Calculated properties

ZnS (No. 156) (-1.5% biaxial strain in the (10-10) plane) was studied in LDA, where its calculated Eg equals 2.1 eV. In experiments on unstrained ZnS (β, F-43m), the band gap is 3.6 eV (0 K).